r2SCAN run on α-Al2O3, substitutional antimony impurity at the aluminum site (Sb_Al), charge -2, atom: O with 3 Al at 1.81 to 1.91 Å, 1 Sb at 2.10 Å and 1 O at 2.30 Å, 2.1 Å from the defect finished: Bader charge of O (ground state) = -1.60 e, change in the Bader charge of O (from the perfect crystal) = 0.07 e
r2SCAN on r2SCAN+rVV10 geometries run on α-cristobalite SiO2(101) surface with 4.9 single silanol groups per nm², surface O atom (bonded to Si, and to Zr of the adsorbate; 0.2 Å below the adsorbate-free surface's top heavy atom) beside the adsorbed product of the step O-H* + ZrCp(NMe2)3 → O-Zr(C5H5)(NMe2)2* + HNMe2, coverage 0.61 per nm² (remark: the product may have lower forms) finished: Bader charge of O (ground state) = -1.49 e, Bader charge of O (with the core hole, counting its charge) = -0.85 e
r2SCAN run on monoclinic HfO2 [P21/c], interstitial B, charge +3 finished: Bader charge of O (one atom 3.6 Å from the defect's centre, the lower in value of 2 sorts there) = -1.34 e, Bader charge of O (one atom 3.6 Å from the defect's centre, the higher in value of 2 sorts there) = -1.28 e